Calculations on orthorhombic CsYZnTe3 [Cmcm] (temperature: 300) with DFT (r2SCAN) yield a LTC in the direction of easiest heat flow at 300 K from the phonon Boltzmann equation at the r2SCAN level of 1.60 W/mK, a lattice contribution to the thermal conductivity at 300 K (directional average, single isotope per element, r2SCAN + BTE) of 0.99 W/mK, a r2SCAN BTE 4ph share of heat-carrying phonon scattering at T = 300 K of 14.6 %, a Λ at κ_cum/κ_L = 0.5 (r2SCAN phonon BTE, 300 K) of 9.5 nm, a κ_ph,a (300 K, r2SCAN BTE) of 1.60 W/mK and a phonon thermal conductivity along b at 300 K from r²SCAN Boltzmann transport calculations of 0.40 W/mK. With DFT (r2SCAN), we obtain for YCo3O6 [C2/m] (temperature: 300) a LTC in the direction of easiest heat flow at 300 K from the phonon Boltzmann equation at the r2SCAN level of 44.56 W/mK, a lattice contribution to the thermal conductivity at 300 K (directional average, single isotope per element, r2SCAN + BTE) of 31.40 W/mK, a r2SCAN BTE 4ph share of heat-carrying phonon scattering at T = 300 K of 3.6 %, a Λ at κ_cum/κ_L = 0.5 (r2SCAN phonon BTE, 300 K) of 35.9 nm, a κ_ph,a (300 K, r2SCAN BTE) of 44.54 W/mK and a phonon thermal conductivity along b at 300 K from r²SCAN Boltzmann transport calculations of 34.72 W/mK. With DFT (r2SCAN), we obtain for GaRh3O6 [Pc] (temperature: 300) a LTC in the direction of easiest heat flow at 300 K from the phonon Boltzmann equation at the r2SCAN level of 29.40 W/mK, a lattice contribution to the thermal conductivity at 300 K (directional average, single isotope per element, r2SCAN + BTE) of 27.23 W/mK, a r2SCAN BTE 4ph share of heat-carrying phonon scattering at T = 300 K of 3.0 %, a Λ at κ_cum/κ_L = 0.5 (r2SCAN phonon BTE, 300 K) of 161.3 nm, a κ_ph,a (300 K, r2SCAN BTE) of 24.77 W/mK and a phonon thermal conductivity along b at 300 K from r²SCAN Boltzmann transport calculations of 29.40 W/mK. Calculations on monoclinic BeAlSiO3N [P2_1/m] (temperature: 300, grain: 20) with DFT (r2SCAN) yield a LTC in the direction of easiest heat flow at 300 K from the phonon Boltzmann equation at the r2SCAN level of 124.74 W/mK, a lattice contribution to the thermal conductivity at 300 K (directional average, single isotope per element, r2SCAN + BTE) of 79.01 W/mK, a r2SCAN BTE 4ph share of heat-carrying phonon scattering at T = 300 K of 3.2 %, a Λ at κ_cum/κ_L = 0.5 (r2SCAN phonon BTE, 300 K) of 102.9 nm, a κ_ph,a (300 K, r2SCAN BTE) of 53.44 W/mK and a phonon thermal conductivity along b at 300 K from r²SCAN Boltzmann transport calculations of 124.74 W/mK. Calculations on tetragonal GeTe2 [I-42d] with r²SCAN+rVV10 yield a LTC in the direction of easiest heat flow at 300 K from the phonon Boltzmann equation at the r2SCAN level of 1.77 W/mK. Calculations on Be2PN3 [Cmc21] (temperature: 300) with DFT (r2SCAN) yield a LTC in the direction of easiest heat flow at 300 K from the phonon Boltzmann equation at the r2SCAN level of 137.37 W/mK, a lattice contribution to the thermal conductivity at 300 K (directional average, single isotope per element, r2SCAN + BTE) of 114.86 W/mK, a r2SCAN BTE 4ph share of heat-carrying phonon scattering at T = 300 K of 2.8 %, a Λ at κ_cum/κ_L = 0.5 (r2SCAN phonon BTE, 300 K) of 135.0 nm, a κ_ph,a (300 K, r2SCAN BTE) of 96.56 W/mK and a phonon thermal conductivity along b at 300 K from r²SCAN Boltzmann transport calculations of 110.03 W/mK. Calculations on monoclinic HoYO2(O2) [Cm] (temperature: 300) with DFT (r2SCAN) yield a LTC in the direction of easiest heat flow at 300 K from the phonon Boltzmann equation at the r2SCAN level of 17.16 W/mK, a lattice contribution to the thermal conductivity at 300 K (directional average, single isotope per element, r2SCAN + BTE) of 15.40 W/mK, a r2SCAN BTE 4ph share of heat-carrying phonon scattering at T = 300 K of 3.5 %, a Λ at κ_cum/κ_L = 0.5 (r2SCAN phonon BTE, 300 K) of 48.7 nm, a κ_ph,a (300 K, r2SCAN BTE) of 17.03 W/mK and a phonon thermal conductivity along b at 300 K from r²SCAN Boltzmann transport calculations of 16.24 W/mK. With DFT (r2SCAN), we obtain for Sr2AgSc2Ge2VO12 [I41/acd] (temperature: 300) a LTC in the direction of easiest heat flow at 300 K from the phonon Boltzmann equation at the r2SCAN level of 2.00 W/mK, a lattice contribution to the thermal conductivity at 300 K (directional average, single isotope per element, r2SCAN + BTE) of 1.75 W/mK, a r2SCAN BTE 4ph share of heat-carrying phonon scattering at T = 300 K of 18.4 %, a Λ at κ_cum/κ_L = 0.5 (r2SCAN phonon BTE, 300 K) of 4.0 nm, a κ_ph,a (300 K, r2SCAN BTE) of 1.61 W/mK and a phonon thermal conductivity along b at 300 K from r²SCAN Boltzmann transport calculations of 1.61 W/mK. Calculations on tetragonal Rb2ZnSiTe4 [I-42m] (temperature: 300) with DFT (r2SCAN) yield a LTC in the direction of easiest heat flow at 300 K from the phonon Boltzmann equation at the r2SCAN level of 1.80 W/mK, a lattice contribution to the thermal conductivity at 300 K (directional average, single isotope per element, r2SCAN + BTE) of 1.05 W/mK, a r2SCAN BTE 4ph share of heat-carrying phonon scattering at T = 300 K of 13.0 %, a Λ at κ_cum/κ_L = 0.5 (r2SCAN phonon BTE, 300 K) of 10.6 nm, a κ_ph,a (300 K, r2SCAN BTE) of 0.64 W/mK and a phonon thermal conductivity along b at 300 K from r²SCAN Boltzmann transport calculations of 0.64 W/mK. With DFT (r2SCAN), we obtain for spinel MgRh2O4 [Fd-3m] (temperature: 300) a LTC in the direction of easiest heat flow at 300 K from the phonon Boltzmann equation at the r2SCAN level of 55.81 W/mK, a lattice contribution to the thermal conductivity at 300 K (directional average, single isotope per element, r2SCAN + BTE) of 56.21 W/mK, a r2SCAN BTE 4ph share of heat-carrying phonon scattering at T = 300 K of 2.7 %, a Λ at κ_cum/κ_L = 0.5 (r2SCAN phonon BTE, 300 K) of 205.7 nm, a κ_ph,a (300 K, r2SCAN BTE) of 55.81 W/mK and a phonon thermal conductivity along b at 300 K from r²SCAN Boltzmann transport calculations of 55.81 W/mK. With r²SCAN+rVV10, we obtain for tetragonal ZnBeTe2 [I-42d] (temperature: 300) a LTC in the direction of easiest heat flow at 300 K from the phonon Boltzmann equation at the r2SCAN level of 17.22 W/mK, a lattice contribution to the thermal conductivity at 300 K (directional average, single isotope per element, r2SCAN + BTE) of 17.78 W/mK, a r2SCAN BTE 4ph share of heat-carrying phonon scattering at T = 300 K of 10.0 %, a Λ at κ_cum/κ_L = 0.5 (r2SCAN phonon BTE, 300 K) of 201.7 nm, a κ_ph,a (300 K, r2SCAN BTE) of 17.22 W/mK and a phonon thermal conductivity along b at 300 K from r²SCAN Boltzmann transport calculations of 17.22 W/mK. Calculations on Be2PoTe [I-42d] (temperature: 300) with DFT (r2SCAN) yield a LTC in the direction of easiest heat flow at 300 K from the phonon Boltzmann equation at the r2SCAN level of 28.26 W/mK, a lattice contribution to the thermal conductivity at 300 K (directional average, single isotope per element, r2SCAN + BTE) of 32.73 W/mK, a r2SCAN BTE 4ph share of heat-carrying phonon scattering at T = 300 K of 7.0 %, a Λ at κ_cum/κ_L = 0.5 (r2SCAN phonon BTE, 300 K) of 166.7 nm, a κ_ph,a (300 K, r2SCAN BTE) of 28.26 W/mK and a phonon thermal conductivity along b at 300 K from r²SCAN Boltzmann transport calculations of 28.26 W/mK.